First-principles data

Task: estimate the r²SCAN+rVV10 result for Nb6FeRh in Pm-3.
Answer: V/N 16.5 Å³ per atom